Computed values

Task: estimate the r2SCAN+rVV10 result for HfO₂ (Pbcn, SG 60) with scandium at 6.25% of cation sites, charge neutrality being kept by oxygen vacancies at 1.56% of oxygen sites (in-plane lattice fixed to the polar phase's (001) plane at -3% biaxial strain, most stable orientation of this phase, one Hf₃₀Sc₂O₆₃ special quasirandom structure).
Answer: effective coordination number of scandium 5.4, average bond distance of Sc to its bonded neighbors 2.065 Å, effective coordination number of hafnium 5.7, average bond distance of Hf to its bonded neighbors 2.064 Å, effective coordination number of oxygen 2.9 and average bond distance of O to its bonded neighbors 2.065 Å